Calculated properties

HSE06-D3//r2SCAN+rVV10 gives SbCl3 adsorbed on hydroxylated α-Al2O3(0001), with 15.3 bridging OH per nm² (coverage 0.73 per nm², intact) (remark: not checked against measurements) an E_ads (negative for stable adsorption) of -1.17 eV.
rev-vdW-DF2 predicts that HCOOH(ads) on Ru(0001) with an initial EtCp coverage of 1.9 per nm² (1.59 nm² cell) (remark: this method missed its lab check on clean surfaces) has an adsorption energy (negative values indicate binding) of -0.75 eV.
RPBE//rev-vdW-DF2 gives Si(CH₃)₃(OC(CH₃)(CHC(CH₃)(O))) on a (111)-oriented nickel surface (remark: the same calculation in rev-vdW-DF2 missed its lab check) an adsorption energy (negative values indicate binding) of 0.66 eV and a formation energy with CH₄(g), H₂O(g), SiH₄(g) and H₂(g) as reference species of 7.73 eV.
rev-vdW-DF2 predicts that CO₂ adsorbed at the bare TiN(111) surface terminated by Ti atoms (coverage 1.08 per nm², intact) (remark: the same calculation in r2SCAN+rVV10 missed its lab check; the program warned about an electronic state; at best metastable, as a reacted form is lower in r2SCAN+rVV10) has an E_ads (negative for stable adsorption) of -3.28 eV.
ωB97M-V//r2SCAN+rVV10 predicts that (3-dimethylaminopropyl)dimethylindium adsorbed on bare amorphous InGaZnO4 (coverage 0.86 per nm², intact) (remark: not checked against measurements; partly dissociated, with a bond stretched by over 18%; one small patch, and a learned potential made the glass; at best metastable, as a reacted form is lower in r2SCAN+rVV10) has an E_ads (negative for stable adsorption) of -2.05 eV.
rev-vdW-DF2//r2SCAN+rVV10 predicts that SiH₂I₂ adsorbed on clean Si(100)-(2×2), primitive cell, buckled dimers (coverage 0.85 per nm², intact) (remark: the same calculation in r2SCAN+rVV10 missed its lab check; at best metastable, as a reacted form is lower in r2SCAN+rVV10) has an E_ads (negative for stable adsorption) of -0.80 eV.
rev-vdW-DF2//r2SCAN+rVV10 predicts that AlEt3 adsorbed on dried amorphous SiO2, with strained, exposed Si and 1.4 free OH per nm² (coverage 0.69 per nm², intact) (remark: the same calculation in r2SCAN+rVV10 missed its lab check; one small patch, and a learned potential made the glass; counts from the monomer, though the vapour can be largely dimers; the surface is metastable, as it has a lower form; at best metastable, as a reacted form is lower in r2SCAN+rVV10) has an E_ads (negative for stable adsorption) of -1.04 eV.
rev-vdW-DF2 gives SiMe3(NEt2) adsorbed on bare Mo(110) (coverage 0.89 per nm², intact) (remark: the same calculation in r2SCAN+rVV10 missed its lab check) an E_ads (negative for stable adsorption) of -0.96 eV.
optB88-vdW//rev-vdW-DF2 gives CO adsorbed on Si-terminated C54-TiSi2(111) precovered with 13.2 Si per nm² (1.36 nm² cell) (remark: the same calculation in rev-vdW-DF2 missed its lab check on clean surfaces; the surface itself rearranges; the search may have missed a lower arrangement of the layer) an adsorption energy (negative values indicate binding) of -0.90 eV and an adsorption energy relative to that on the clean surface (positive = destabilized) of 0.38 eV.
RPA@PBEsol//r2SCAN+rVV10 predicts that HfCl₄ precursor or reactant on an unpassivated monoclinic HfO₂(1̄11) surface (coverage 0.76 per nm², intact) (remark: not checked against measurements; partly dissociated, with a bond stretched by over 18%) has an E_ads (negative for stable adsorption) of -3.26 eV.
r2SCAN+rVV10 predicts that Hf(MeCp)2Me(OMe) adsorbed on bare β-Mo2N(001) (coverage 0.69 per nm², intact) (remark: this method missed its lab check; partly dissociated, with a bond stretched by over 18%; the surface is metastable, as it has a lower form; at best metastable, as a reacted form is lower in r2SCAN+rVV10) has an E_ads (negative for stable adsorption) of -2.57 eV.
optB88-vdW//rev-vdW-DF2 gives SiO adsorbed on (112)-oriented, Si-terminated tetragonal MoSi₂ after prior adsorption of 14.5 O atoms/nm² (1.24 nm² cell) (remark: the same calculation in rev-vdW-DF2 missed its lab check on clean surfaces; the surface itself rearranges; the layer rearranges into a higher form than its reference, and a lower one may exist; the layer has a lower arrangement that the search missed; may include a further rebuilding of the surface) an adsorption energy (negative values indicate binding) of -1.47 eV and an adsorption energy relative to that on the clean surface (positive = destabilized) of 0.85 eV.
vdW-DF2 predicts that CH₄ adsorbed on the clean NiAl(110) surface (coverage 1.08 per nm², intact) (remark: the same calculation in r2SCAN+rVV10 missed its lab check) has an E_ads (negative for stable adsorption) of -0.12 eV.
rev-vdW-DF2//r2SCAN+rVV10 gives Ta(NMe2)5 adsorbed on a free monolayer of WSe2 (coverage 0.66 per nm², intact) (remark: not checked against measurements) an E_ads (negative for stable adsorption) of -0.71 eV.
RPBE//rev-vdW-DF2 predicts that surface-bound WF₅ on silicon-terminated tetragonal WSi₂(112) (remark: the same calculation in rev-vdW-DF2 missed its lab check; some starts fell apart, so it may be short-lived) has an adsorption energy (negative values indicate binding) of -1.40 eV and a formation energy referenced to solid W and gas-phase HF and H₂ of -2.24 eV.
rev-vdW-DF2 predicts that BH2F adsorbed on Ir(211) (remark: this method missed its lab check; a bond is so stretched that an adsorbate may be little more than its pieces; some starts fell apart, so it may be short-lived) has an adsorption energy (negative values indicate binding) of -1.32 eV and a formation energy w.r.t. BH₃(g) + HF(g) + H₂(g) of -2.75 eV.
rev-vdW-DF2 gives Si₂H₆ surface species on a NbSi₂(101̄2) slab with silicon termination (remark: this method missed its lab check; some starts fell apart, so it may be short-lived) an adsorption energy (negative values indicate binding) of -0.98 eV and a formation energy with SiH₄(g) and H₂(g) as reference states of -0.87 eV.
optB88-vdW//rev-vdW-DF2 predicts that Ni(CO)₄ on Ni-terminated δ-Ni₂Si(100), axes b < a < c (remark: the same calculation in rev-vdW-DF2 missed its lab check; some starts fell apart, so it may be short-lived) has an adsorption energy (negative values indicate binding) of -2.09 eV and a formation energy w.r.t. Ni(s) + CH₄(g) + H₂O(g) + H₂(g) of 5.68 eV.
HSE06-D3//r2SCAN+rVV10 gives NH₂ adsorbed on a bare anatase TiO₂(101) slab (coverage 0.86 per nm², intact) (remark: not checked against measurements) an E_ads (negative for stable adsorption) of -1.05 eV.
r2SCAN+rVV10 predicts that atomic O adsorbed on bare 4H-SiC(11-20) (coverage 0.93 per nm²) (remark: this method missed its lab check; a bond of the surface opens) has an E_ads (negative for stable adsorption) of -5.52 eV and an adsorption energy E_ads, with ½ E(O₂) as the adsorbate reference of -2.69 eV.
RPBE-D3//r2SCAN+rVV10 gives adsorbed CF on an unsupported MoS₂ monolayer (coverage 0.72 per nm², intact) (remark: not checked against measurements) an E_ads (negative for stable adsorption) of -0.57 eV.
optB88-vdW//rev-vdW-DF2 gives SiI₂ surface species on a CoSi₂(111) slab with silicon termination (remark: the same calculation in rev-vdW-DF2 missed its lab check) an adsorption energy (negative values indicate binding) of -2.39 eV and a formation energy w.r.t. HI(g) + SiH₄(g) + H₂(g) of -2.52 eV.
rev-vdW-DF2//r2SCAN+rVV10 predicts that atomic Br adsorbed on hydroxylated monoclinic ZrO2(-111), with 4.5 bridging OH per nm² (coverage 0.75 per nm²) (remark: not checked against measurements) has an E_ads (negative for stable adsorption) of -1.12 eV and an adsorption energy E_ads, with ½ E(Br₂) as the adsorbate reference of 0.12 eV.
HSE06-D3//r2SCAN+rVV10 gives XeF2 adsorbed on fluorinated wurtzite ZnO(10-10), with 11.9 F per nm² (coverage 0.75 per nm², intact) (remark: not checked against measurements; the surface is metastable, as it has a lower form; at best metastable, as a reacted form is lower in r2SCAN+rVV10) an E_ads (negative for stable adsorption) of -0.62 eV.
RPBE//rev-vdW-DF2 predicts that AlH₃ adsorbed on Al-terminated γ-TiAl(110) (remark: the same calculation in rev-vdW-DF2 missed its lab check) has an adsorption energy (negative values indicate binding) of -1.58 eV and a ΔEf vs. Al(s) and H₂(g) of -0.28 eV.
r2SCAN+rVV10//rev-vdW-DF2 gives adsorbed AlI₃ on Al/Sc-terminated Al₃Sc(111) (remark: the same calculation in rev-vdW-DF2 missed its lab check) an adsorption energy (negative values indicate binding) of -2.53 eV and a formation energy referenced to solid Al and gas-phase HI and H₂ of -5.37 eV.
HSE06-D3//r2SCAN+rVV10 gives CH₄ on a-Si₃N₄ with 4.3 NH₂ and 4.3 NH per nm² (coverage 0.86 per nm², intact) (remark: not checked against measurements; one small patch, and a learned potential made the glass; the surface is metastable, as it has a lower form) an E_ads (negative for stable adsorption) of -0.22 eV.
RPBE-D3//r2SCAN+rVV10 predicts that Si₂Cl₆ adsorbed on the clean InP(110) surface (coverage 0.68 per nm², intact) (remark: the same calculation in r2SCAN+rVV10 missed its lab check; at best metastable, as a reacted form is lower in r2SCAN+rVV10) has an E_ads (negative for stable adsorption) of -0.86 eV.
r2SCAN+rVV10 predicts that SiH3(NiPr2) adsorbed on bare Ta(110) (coverage 0.81 per nm², intact) (remark: this method missed its lab check; at best metastable, as a reacted form is lower in r2SCAN+rVV10) has an E_ads (negative for stable adsorption) of -2.97 eV.
rev-vdW-DF2 gives HCHO/Cu(111), clean surface (coverage 1.14 per nm², intact) (remark: the same calculation in r2SCAN+rVV10 missed its lab check) an E_ads (negative for stable adsorption) of -0.30 eV.
ωB97M-V//r2SCAN+rVV10 predicts that H₂O adsorbate on a GaN(101̄0) slab whose top Ga each carry one F and whose top N each carry one H (coverage 1.01 per nm², intact) (remark: not checked against measurements) has an E_ads (negative for stable adsorption) of -0.71 eV.
r2SCAN+rVV10//rev-vdW-DF2 predicts that cyclo[C(CH₂CH₃)CH₂CH₂CH₂CH](ads) on IrAl(110), Al/Ir-terminated (remark: the same calculation in rev-vdW-DF2 missed its lab check) has an adsorption energy (negative values indicate binding) of -1.48 eV and a formation energy with CH₄(g) and H₂(g) as reference states of 5.18 eV.